Calculated properties

[r2SCAN + SOC] BrCl₄GaSn (C2/m): spin splitting of the valence band = 0.00 meV, linear-in-k valence-band spin-splitting parameter = 0.00 eV Å, conduction-band spin splitting = 0.00 meV, CB spin-splitting coefficient α = 0.00 eV Å
[r2SCAN + SOC] BC₄CsN₄ (I4₁/a): spin splitting of the valence band = 0.00 meV, linear-in-k valence-band spin-splitting parameter = 0.00 eV Å, conduction-band spin splitting = 0.00 meV, CB spin-splitting coefficient α = 0.00 eV Å